First-principles data

- SiH3* → SiH2* + H* step on the Si-terminated PtSi(011) slab (axes b < a < c): harmonic transition-state theory on optB88-vdW//rev-vdW-DF2 (remark: the same calculation in rev-vdW-DF2 missed its lab check on barriers; the saddle has no imaginary mode on a rigid slab) log10 k_fwd (s⁻¹) at 200 °C 3.4, log10 k_fwd (s⁻¹) at 300 °C 4.8, log10 k_fwd (s⁻¹) at 400 °C 5.8, log10 of the backward rate constant in site⁻¹ s⁻¹ at 300 °C and unit coverages 3.9
- gas-phase dissociative ionization e⁻ + Zr(MeCp)Me(OMe) → Zr(MeCp)Me + OCH3⁺ (rearranged) + 2 e⁻: PBE0-D3(BJ)//ωB97X-D3(BJ) (remark: not checked against measurements) thermochemical threshold at 0 K 12.27 eV
- unimolecular gas-phase decomposition of Se(SiH3)2 to Se(SiH3) + SiH3: PBE0-D3(BJ)//ωB97X-D3(BJ) (remark: not checked against measurements) bond cleavage energy at 0 K 3.21 eV
- α-Si3N4 in P31c, Ga on Si's site, on the 6c site with 4 N neighbours at a mean 1.73 Å: r2SCAN with HSE06 band edges + a polaron self-interaction correction (remark: the host's gap may be too narrow; this method missed its lab check) charge-state transition level (0/1-) referenced to the VBM 1.14 eV, charge-state transition level (0/1-) under the CBM 4.99 eV
- N-for-O substitution in amorphous In-Ga oxide with 1 In to every 2 Ga, averaged over sites, Fermi level at EC, chemical potentials from ½N2 and ½O2: HISS (remark: a learned potential made the glass; not checked against measurements, and a related check on crystals missed) defect formation energy, q = +1 6.29 eV, defect formation energy, q = -1 3.37 eV
- gas-phase electron-impact dissociative ionization e + MoCl4 → MoCl3⁺ + Cl + 2e: CCSD(T)//ωB97X-D3(BJ) (remark: not checked against measurements) thermochemical threshold at 0 K 12.32 eV
- the reaction SiIN(CH3)2* → N(CH3)2* + SiI* on Si-terminated tetragonal WSi2(112): harmonic transition-state theory on rev-vdW-DF2 (remark: this method missed its lab check on barriers) log10 k_fwd (s⁻¹) at 200 °C 12.4, log10 k_fwd (s⁻¹) at 300 °C 12.5, log10 k_fwd (s⁻¹) at 400 °C 12.6, log10 of the backward rate constant in site⁻¹ s⁻¹ at 300 °C and unit coverages 10.5
- exit-channel complex of the gas-phase NbF5 + TiCl4 → NbClF4 + TiCl3F ligand exchange, spin-zero state: ωB97X-D3(BJ) Nb–F distance (bond broken in the reaction) 2.13 Å, Nb–F Mayer BO (bond cleaved in the reaction) 0.31, Ti–Cl distance (bond broken in the reaction) 4.94 Å, Ti–Cl Mayer BO (bond cleaved in the reaction) 0.00, separation of the niobium and chlorine atoms between which the reaction forms a bond 2.25 Å, Mayer bond index of the Nb-Cl bond that the reaction creates 1.17
- bare GaAs(110), Cl atom (bonded to Ga of the surface) of reacted SiCl4 (split into Cl3Si (on As) and Cl (on Ga)), coverage 0.74 per nm²: PBEsol ΔSCF on r2SCAN+rVV10 geometries (remark: not checked against measurements; other products may be lower) Cl 2p3/2 core-level shift (CLS) from the line of Cl bound to Si in gas-phase SiCl4 -3.80 eV
- Al2Cu in I4/mcm, V_Cu–O complex, O coordination: 4 Al, incl. E_f(V_Cu) vs. elemental Cu, O source: H2O, H2 released: PBEsol on rescaled r2SCAN geometries (remark: not checked against measurements) solution energy E_sol excluding zero-point energy -0.06 eV, energy of dissolution (r2SCAN ZPVE included) -0.29 eV
- Cu2Mo3Se4 in P-1, relaxed using the r2SCAN functional, a the shortest axis and c the longest: LAK + Boltzmann transport with a constant mean free path (remark: the same calculation in r2SCAN missed its lab check; the mean Hall coefficient's sign depends on the scattering that is assumed; so anisotropic that a polycrystal's value can lie far from the mean) orientationally averaged weak-field ordinary Hall coefficient at 295 K 10.6 ×10⁻¹⁰ m³/C
- HfO2/SiO2 on a Si(110) substrate, Si dangling bond (backed by three Si, a centre of the Pb family) near the interface, 0.9 Å into the Si from interface 1, the upper (110) face of Si against SiO2, total charge 0, reaction: Si• + H2 → Si-H + H: r2SCAN (remark: one path at one site in one model; the released atom ends up bonded, not free; the same calculation in HSE06 missed its lab check) ΔEIS vs. DB⁰ + H2(g) 0.39 eV, transition-state energy, ETS, with the bare neutral dangling bond and H2 in the gas phase as the energy zero 1.73 eV, ΔEFS vs. DB⁰ + H2(g) 0.79 eV, reaction energy at infinite separation of reactants and products 1.66 eV
- conversion of singlet distorted octahedral [NbOF(OH)2(H2O)2] to singlet trigonal bipyramidal [NbOF(OH)2(H2O)] in aqueous solution, balanced with H2O(l): ωB97M-V/SMD//B3LYP-D4 with no outer waters (remark: not checked against measurements) standard Gibbs energy change at 25 °C 16.0 kJ mol⁻¹
- Sc-doped m-Hf0.5Zr0.5O2 (P21/c), 12.5 cat% Sc, with 3.12% compensating O vacancies, epitaxial constraint: polar phase (111), biaxial strain +2%, orientation of lowest energy for this phase, 1 SQS, Hf14Zr14Sc4O62: HSE06 on r2SCAN+rVV10 geometries (remark: not checked against measurements) theoretical energy band gap (counting any defect levels) 5.1 eV
- hexagonal ReB2 in P63/mmc: r2SCAN with spin–orbit coupling + Boltzmann transport (remark: the same calculation in r2SCAN missed its lab check) ρa(295 K), phonon-limited 12.9 uOhm cm, electron-phonon resistivity at 295 K along [001] 2.89 uOhm cm, direction-averaged phonon-limited resistivity at 295 K 6.00 uOhm cm
- a free-standing (101) film of 8 cation layers cut from polar orthorhombic (Pca21) HfO2, polar axis c, at +3% biaxial strain, with 1 × (OH⁻ added on the positive face and H⁺ added on the negative face) per 39 Å² cell: r2SCAN+rVV10 (remark: not checked against measurements) expansion (+) or contraction (−) of the 1–2 cation layer spacing relative to bulk (numbering starts at the face the polarization points toward) -25.5 %, expansion (+) or contraction (−) of the 2–3 cation layer spacing relative to bulk (numbering starts at the face the polarization points toward) 10.7 %, expansion (+) or contraction (−) of the 3–4 cation layer spacing relative to bulk (numbering starts at the face the polarization points toward) -3.2 %, expansion (+) or contraction (−) of the 4–5 cation layer spacing relative to bulk (numbering starts at the face the polarization points toward) 2.1 %, expansion (+) or contraction (−) of the 5–6 cation layer spacing relative to bulk (numbering starts at the face the polarization points toward) -2.5 %, expansion (+) or contraction (−) of the 6–7 cation layer spacing relative to bulk (numbering starts at the face the polarization points toward) 6.7 %
- isolated neutral Ne–As atom pair, lowest state found, impact parameter b = 0, vs. Ecm: scalar-relativistic LDA (remark: not checked against measurements) apsis of the collision at 1 eV 2.097 Å, apsis of the collision at 3 eV 1.714 Å, apsis of the collision at 10 eV 1.354 Å, apsis of the collision at 30 eV 1.104 Å, apsis of the collision at 100 eV 0.863 Å, apsis of the collision at 300 eV 0.651 Å
- MoN in Pnma, titanium impurity atoms dissolved, Δμi ≤ 0 and vacancy E_f ≥ 0 as the only bounds on the rich limits, no limits from other compounds: RPBE on r2SCAN geometries (remark: not checked against measurements; the perfect host can distort, which makes this less sure; this route is in doubt) equilibrium Ea for interstitial diffusion from the ground-state site, Mo-rich 8.98 eV, equilibrium Ea for interstitial diffusion from the ground-state site, N-rich 9.42 eV
- amorphous TiO2 with 4.1 OH per nm², reaction O-H* + Hf(OtBu)4 → O-Hf(OtBu)3* + tBuOH (Hf(OtBu)4 = tetrakis(tert-butoxo)hafnium), 1.46 nm² cell, gas at 10 Pa: transition-state theory on HSE06-D3(BJ)//r2SCAN+rVV10 (remark: not checked against measurements; an upper limit; one patch of a glass that a learned potential made; the path is probably at a poor site) EA (Arrhenius) for volatile product desorption at 250 °C 0.68 eV, base-10 logarithm of the product desorption rate constant in s⁻¹ at 250 °C 12.0
- amorphous-phase InGaZnO4, Zn atom (bonded to 4 O; 3.39 Å from the defect) at an O vacancy (charge 0; the missing O was bonded to 2 Ga and 1 Zn; nearest metals Ga at 1.3 Å, Zn at 1.9 Å, Ga at 2.5 Å, Ga at 3.1 Å and Zn at 3.4 Å): r2SCAN (remark: such values missed their lab check; a learned potential made the glass) nuclear quadrupole coupling constant C_Q of ⁶⁷Zn -17.3 MHz, asymmetry ηQ of the quadrupole coupling tensor 0.81
- bare Rh(111), surface Rh atom (bonded to 9 Rh, and to In of the adsorbate; level with the adsorbate-free surface's top heavy atom; one of 3 alike) beside reacted InCl3 (split into ClIn (on Rh) and 2 × Cl (on Rh)), coverage 1.01 per nm²: RPBE ΔSCF on r2SCAN+rVV10 geometries (remark: its lab check passed, but had no case like this; other products may be lower) Rh 3d5/2 binding energy (referenced to the Fermi level, calibrated to one measured line) 306.82 eV, Rh 3d5/2 chemical shift referenced to the substrate's own Rh 3d5/2 line -0.40 eV
- amorphous indium-zinc oxide (1:3 In:Zn), random O atom, defectless: LAK with a full core hole on r2SCAN geometries (remark: such values missed their lab check; a learned potential made the glass) O K-edge XAS onset energy averaged over 32 sites (at a cross section of 0.25 Mb, broadened by 1 eV, aligned to the experimental ZnO peak) 531.81 eV, lowest O K-edge XAS onset energy among 32 sites (at a cross section of 0.25 Mb, broadened by 1 eV, aligned to the experimental ZnO peak) 531.10 eV, maximum O K-edge absorption onset over 32 sites (cross-section threshold 0.25 Mb, 1 eV broadening, calibrated to the measured ZnO peak) 532.42 eV, standard deviation (1σ) of the O K-edge absorption onset over 32 sites 0.30 eV, mean O K-edge onset energy of the 6 sites coordinated by 2 In and 2 Zn (at a cross section of 0.25 Mb, 1 eV broadening, aligned to the experimental ZnO peak) 531.82 eV, mean O K-edge onset energy of the 3 sites coordinated by 3 In and 1 Zn (at a cross section of 0.25 Mb, 1 eV broadening, aligned to the experimental ZnO peak) 531.71 eV
- bare W(110) versus amorphous Si3N4 with 4.3 NH2 and 4.3 NH per nm², initial uptake of HfCl4 after the inhibitor iodoethane (100 Pa; a layer with a one-molecule gap in each cell wherever it stays), precursor at 10 Pa: transition-state theory on optB88-vdW//r2SCAN+rVV10 (no better than guessing on published processes) (remark: r2SCAN+rVV10 missed its lab check on sticking probabilities; first steps on ideal surfaces, not a film's selectivity; one patch of a glass that a learned potential made; the limits are for a further step that takes 1 s or no time; the slab has a lower form; this approach missed its lab check on selectivity; uptake on Si3N4 may be too high; uptake on W(110) may be too high) lower bound on log10 of the ratio of uptake rates, W(110) to Si3N4, at 350 °C -3.1, upper limit of the common logarithm of the uptake rate on W(110) divided by that on Si3N4, 350 °C 0.0
- gaseous PF2, name: phosphorus difluoride: ωB97M-V without VV10//ωB97X-D3(BJ) electric dipole moment 1.04 D